rev-vdW-DF2//r²SCAN+rVV10 predicts that Mo(C6H6)2 adsorbed on a full inhibitor layer of acetic acid (bound by AcOH + OH* → C2H3O2* + H2O; 3.4 per nm²) on OH-terminated amorphous SiO2 (4.1 OH nm⁻²) (1.45 nm² surface unit cell) (remark: not checked against measurements; a structure isn't fully relaxed; one patch of a glass that a learned potential made; the slab has a lower form) has a molecular ΔE_ads (negative for binding) of -0.63 eV.
ωB97M-V//r²SCAN+rVV10 gives (cyclopentadienyl)trimethoxohafnium adsorbed on amorphous Si3N4 with 4.3 NH2 and 4.3 NH per nm² (1.16 nm² cell) (remark: not checked against measurements; one patch of a glass that a learned potential made; the slab has a lower form) a molecular ΔE_ads (negative for binding) of -1.46 eV.